Calculated properties

At the HSE06 level, interstitial Cl inside the layer in free-standing monolayer ZrNCl (β) (remark: the same atoms are lower as another defect; not checked against measurements) shows a binding energy of the free neutral atom to the sheet (positive if bound) of -3.47 eV.

At the HSE06 level, a single As atom adsorbed on a suspended 2H-WS2 monolayer (remark: not checked against measurements) shows a binding energy of the free neutral atom to the sheet (positive if bound) of 0.02 eV.